{"compound": "C₆H₄ClNO₂", "space_group": "P1", "method": "rVV10", "remark": "without LO-TO splitting", "highest phonon wavenumber at q = 0 (without LO–TO splitting) [cm^-1]": 3136}
{"compound": "MnN", "space_group": "I4/mmm", "method": "DFT-PBEsol", "magnetic moment per atom [μB per atom]": 0.00}